DFT results

Calculations on tetragonal Mn8BC3 (P422) with PET-OMat-S (machine-learned potential) (remark: doubtful: the cell and its end members may not have kept one structure) yield an energy of mixing from Mn2B and Mn2C in the I4/mcm structure of 12.81 meV/atom.